{"formula": "GaSn3C3N", "sg": "Pm", "xc": "GLLB-SC", "calculated smallest valence-to-conduction band gap at the same k-point [eV]": 0.975}
{"formula": "Ga2SiS", "sg": "I-42d", "xc": "vdW-DF2", "enthalpy of formation [eV/atom]": -0.37}